Computed values

Crystal; Space group; Functional; V/N [A^3/atom]
Co3Mn; R-3m, #166; SevenNet-l3i5 (machine-learned potential); 10.3